Simulation summary

According to DFT (PBEsol), Ta2NbMo3 (R-3m, #166) has a ρλ figure of merit for basal-plane transport of 11.99 10⁻¹⁶ Ω m², a ρλ along the c-axis of 13.33 10⁻¹⁶ Ω m², a Poisson's ratio (Voigt–Reuss–Hill average) of 0.362, a longitudinal sound speed in the polycrystalline material of 5.229 km/s, a polycrystalline transverse sound velocity of 2.434 km/s and a Debye temperature Θ_D from the average sound velocity of 317.2 K. At the r2SCAN meta-GGA level, Ti3In (I4/mmm, #139) shows a ρλ figure of merit for basal-plane transport of 11.55 10⁻¹⁶ Ω m², a ρλ along the c-axis of 34.95 10⁻¹⁶ Ω m² and a relative energy vs. the Pm-3m polymorph of -15.94 meV/atom.